Within PET-OMAD-S (machine-learned potential), SrBaNI (space group #186) is found to have an elastic constant C44 of 19.34 GPa, a Poisson's ratio (Hill average) of 0.274, a longitudinal speed of sound in a polycrystal of 3.513 km/s, a transverse speed of sound in a polycrystal of 1.959 km/s and an elastic Debye temperature of 213.1 K. ScGa4N5 (scandium gallium nitride) (space group #119) was studied in MACE-MPA-0 (machine-learned potential), where its elastic constant C44 equals 84.78 GPa, its Poisson's ratio (Hill average) equals 0.289, its longitudinal speed of sound in a polycrystal equals 6.752 km/s, its transverse speed of sound in a polycrystal equals 3.680 km/s and its elastic Debye temperature equals 530.9 K.